Simulation summary

At the DFT-r2SCAN level, monoclinic Ca$_{5}$CdO$_{6}$ (C2/m) shows a gap slope with pressure of 49.2 meV/GPa, a calculated gap slope with log volume of -5.96 eV, a calculated least direct gap slope with log volume of -7.07 eV and a hydrostatic bulk modulus of 121 GPa.

According to DFT-r2SCAN, RbSO2F (P2_1/m) has a gap slope with pressure of -71.9 meV/GPa, a calculated gap slope with log volume of 1.23 eV, a calculated least direct gap slope with log volume of 1.23 eV and a hydrostatic bulk modulus of 17.2 GPa.

According to r2SCAN+U, orthorhombic Mg$_{14}$NiCrO$_{16}$ (Pmmm) has a gap slope with pressure of -15.5 meV/GPa, a calculated gap slope with log volume of 2.60 eV, a log moment slope with log volume of 0.23 and a hydrostatic bulk modulus of 168 GPa.

According to DFT-r2SCAN, orthorhombic Pb$_{2}$TiO$_{4}$ (Pnma) has a gap slope with pressure of -19.0 meV/GPa, a calculated gap slope with log volume of 1.28 eV, a calculated least direct gap slope with log volume of 2.45 eV and a hydrostatic bulk modulus of 67.5 GPa.

According to DFT-r2SCAN, monoclinic InSbO$_{4}$ (P2$_{1}$/c) has a gap slope with pressure of 51.0 meV/GPa, a calculated gap slope with log volume of -9.46 eV, a calculated least direct gap slope with log volume of -9.46 eV and a hydrostatic bulk modulus of 185 GPa.

According to r2SCAN+rVV10, Ba2PrInSe5 (Cmc21) (remark: 4f levels left out) has a gap slope with pressure of -17.0 meV/GPa, a calculated gap slope with log volume of 0.65 eV, a calculated least direct gap slope with log volume of 0.65 eV and a hydrostatic bulk modulus of 38.1 GPa.

According to DFT-r2SCAN, tetragonal K$_{2}$OsO$_{2}$(OH)$_{4}$ (I4/mmm) has a gap slope with pressure of -43.3 meV/GPa, a calculated gap slope with log volume of 1.50 eV, a calculated least direct gap slope with log volume of 1.50 eV and a hydrostatic bulk modulus of 34.8 GPa.

According to r2SCAN+U, Zn3MnO4 (Pmn21) has a gap slope with pressure of 0.6 meV/GPa, a calculated gap slope with log volume of -0.08 eV, a calculated least direct gap slope with log volume of -0.08 eV, a log moment slope with log volume of 0.00 and a hydrostatic bulk modulus of 142 GPa.

At the r2SCAN+U level, orthorhombic Ba$_{2}$YFeO$_{5}$ (Cmc2$_{1}$) shows a gap slope with pressure of -7.3 meV/GPa, a calculated gap slope with log volume of 0.53 eV, a log moment slope with log volume of 0.05 and a hydrostatic bulk modulus of 71.8 GPa.

According to r2SCAN+U, rhombohedral Sr$_{6}$YFe(BO$_{3}$)$_{6}$ (R$\bar{3}$) has a gap slope with pressure of 14.4 meV/GPa, a calculated gap slope with log volume of -1.24 eV, a calculated least direct gap slope with log volume of -2.23 eV, a log moment slope with log volume of 0.01 and a hydrostatic bulk modulus of 86.3 GPa.

At the r2SCAN+U level, trigonal SrMgNiF$_{6}$ (P$\bar{3}$1c) shows a gap slope with pressure of 9.0 meV/GPa, a calculated gap slope with log volume of -0.68 eV, a calculated least direct gap slope with log volume of -0.68 eV, a log moment slope with log volume of -0.01 and a hydrostatic bulk modulus of 75.3 GPa.

At the DFT-r2SCAN level, Ba7Ge(BO3)6 (R-3) shows a gap slope with pressure of 74.8 meV/GPa, a calculated gap slope with log volume of -5.34 eV, a calculated least direct gap slope with log volume of -5.65 eV and a hydrostatic bulk modulus of 71.4 GPa.

According to r2SCAN+rVV10, orthorhombic PbS (Cmcm) has a gap slope with pressure of -17.0 meV/GPa, a calculated gap slope with log volume of 0.65 eV, a calculated least direct gap slope with log volume of 1.74 eV and a hydrostatic bulk modulus of 37.9 GPa. Experimentally, PbS (Fm-3m) has a pressure slope of the gap of -91 meV/GPa (295 K, direct gap, optical absorption edge). Experimentally, PbS (galena, Fm-3m) has a bulk modulus of 52.88 GPa (298 K).

At the DFT-r2SCAN level, Zn6VO4(PO4)3 (P1) shows a gap slope with pressure of -3.1 meV/GPa, a calculated gap slope with log volume of 0.10 eV, a calculated least direct gap slope with log volume of 0.15 eV and a hydrostatic bulk modulus of 33.2 GPa.

At the DFT-r2SCAN level, orthorhombic La$_{2}$PtO$_{4}$ (Cmce) shows a gap slope with pressure of 3.2 meV/GPa, a calculated gap slope with log volume of -0.44 eV, a calculated least direct gap slope with log volume of -0.47 eV and a hydrostatic bulk modulus of 137 GPa.

According to DFT-r2SCAN, triclinic Y$_{6}$CrSi$_{2}$S$_{14}$ (P1) has a gap slope with pressure of -26.9 meV/GPa, a calculated gap slope with log volume of 1.91 eV, a calculated least direct gap slope with log volume of 1.52 eV, a log moment slope with log volume of 0.08 and a hydrostatic bulk modulus of 70.9 GPa.

According to DFT-r2SCAN, orthorhombic GeS (Fddd) has a gap slope with pressure of -161 meV/GPa, a calculated gap slope with log volume of 4.24 eV, a calculated least direct gap slope with log volume of 3.55 eV and a hydrostatic bulk modulus of 26.3 GPa. In experiments on GeS (alpha-SnS type, Pnma), the bulk modulus is 40.7 GPa.

At the DFT-r2SCAN level, monoclinic ScGaO$_{3}$ (C2/c) shows a gap slope with pressure of 34.5 meV/GPa, a calculated gap slope with log volume of -5.73 eV, a calculated least direct gap slope with log volume of -5.57 eV and a hydrostatic bulk modulus of 166 GPa.

At the DFT-r2SCAN level, monoclinic KBa$_{2}$ReN$_{4}$ (P2$_{1}$) shows a gap slope with pressure of 3.7 meV/GPa, a calculated gap slope with log volume of -0.18 eV, a calculated least direct gap slope with log volume of 0.33 eV and a hydrostatic bulk modulus of 49.8 GPa.

According to r2SCAN+rVV10, orthorhombic BaSrMgAsP (Cmc2$_{1}$) has a gap slope with pressure of -22.1 meV/GPa, a calculated gap slope with log volume of 0.95 eV, a calculated least direct gap slope with log volume of 1.54 eV and a hydrostatic bulk modulus of 43.1 GPa.

According to r2SCAN+rVV10, monoclinic Th$_{2}$CCl$_{3}$ (C2/m) has a gap slope with pressure of -35.6 meV/GPa, a calculated gap slope with log volume of 1.19 eV, a calculated least direct gap slope with log volume of 0.86 eV and a hydrostatic bulk modulus of 33.6 GPa.

According to r2SCAN+rVV10, GaPSe4 (I-4) has a gap slope with pressure of -126 meV/GPa, a calculated gap slope with log volume of 3.09 eV, a calculated least direct gap slope with log volume of 0.14 eV and a hydrostatic bulk modulus of 24.6 GPa.

At the DFT-r2SCAN level, hexagonal Li$_{3}$Sb shows a gap slope with pressure of -54.4 meV/GPa, a calculated gap slope with log volume of 1.60 eV and a hydrostatic bulk modulus of 29.5 GPa.

According to r2SCAN+rVV10, orthorhombic C$_{16}$H$_{12}$N$_{2}$O$_{8}$Zn (Fdd2) has a gap slope with pressure of 11.8 meV/GPa, a calculated gap slope with log volume of -0.23 eV, a calculated least direct gap slope with log volume of -0.30 eV and a hydrostatic bulk modulus of 19.7 GPa.

According to DFT-r2SCAN, SbP4O12 (P-1) has a gap slope with pressure of -142 meV/GPa, a calculated gap slope with log volume of 4.08 eV, a calculated least direct gap slope with log volume of 4.13 eV and a hydrostatic bulk modulus of 28.8 GPa.

At the r2SCAN+rVV10 level, YCuSnSe3 (P21/m) shows a gap slope with pressure of -26.1 meV/GPa, a calculated gap slope with log volume of 1.46 eV, a calculated least direct gap slope with log volume of 0.58 eV and a hydrostatic bulk modulus of 56.0 GPa.

According to DFT-r2SCAN, BaSrSn (Pnma) has a gap slope with pressure of -48.1 meV/GPa, a calculated gap slope with log volume of 1.24 eV, a calculated least direct gap slope with log volume of 1.24 eV and a hydrostatic bulk modulus of 25.8 GPa.

According to r2SCAN+rVV10, triclinic C$_{9}$H$_{11}$ClN$_{2}$O (P$\bar{1}$) has a gap slope with pressure of -130 meV/GPa, a calculated gap slope with log volume of 1.67 eV, a calculated least direct gap slope with log volume of 1.60 eV and a hydrostatic bulk modulus of 12.8 GPa.

According to r2SCAN+rVV10, tetragonal Ba$_{5}$Sb$_{2}$OS (P4/mmm) has a gap slope with pressure of -45.7 meV/GPa, a calculated gap slope with log volume of 1.79 eV, a calculated least direct gap slope with log volume of 1.79 eV and a hydrostatic bulk modulus of 39.2 GPa.

At the DFT-r2SCAN level, cubic Ag$_{3}$PSe$_{4}$ (P$\bar{4}$3n) shows a gap slope with pressure of 20.6 meV/GPa, a calculated gap slope with log volume of -1.06 eV, a calculated least direct gap slope with log volume of -1.06 eV and a hydrostatic bulk modulus of 51.7 GPa.

At the DFT-r2SCAN level, triclinic CuSnF$_{6}$ (P$\bar{1}$) shows a gap slope with pressure of -6.6 meV/GPa, a calculated gap slope with log volume of 0.15 eV, a calculated least direct gap slope with log volume of 0.13 eV, a log moment slope with log volume of -0.03 and a hydrostatic bulk modulus of 23.2 GPa.

At the DFT-r2SCAN level, Sr2InAlS5 (Cmc21) shows a gap slope with pressure of 39.4 meV/GPa, a calculated gap slope with log volume of -1.95 eV, a calculated least direct gap slope with log volume of -1.95 eV and a hydrostatic bulk modulus of 49.6 GPa.